First-principles data

Compound, Space group, Case, Method, Remark, Result
tetragonal F4LiV(110) surface, "I41/a, #88", 6.9 Å film, PBEsol, -, net spin moment 0.33 μ_B/atom
HfTi2N3, I4/mmm, -, AM05, doubtful: it includes the strain energy of another functional's geometry, formation enthalpy -2.02 eV atom⁻¹
β-strontium disilicide(110) surface, -, 4.7 Å film, PBEsol+D3(BJ), doubtful: it includes the strain energy of another functional's geometry, surface formation energy 1.03 J/m2
tetragonal Hf4N3(100) surface, "I4/mmm, #139", 4.5 Å film, r²SCAN, -, electronic density of states near the Fermi level (within about 0.2 eV) 0.421 states/eV per atom